NaSn₂Br₅ in P2₁/m, no. 11 was studied in r2SCAN+rVV10, where its cell volume per atom equals 32.6 Å³ per atom.

Within PBE, for the best-conducting or the mean polarisation, YPt₂Ga₂ in I4/mmm, no. 139 (wavelength: 633, thickness: 10) is found to have an energy of the lowest-lying plasmon mode for the most conducting or the mean polarization of 14.04 eV.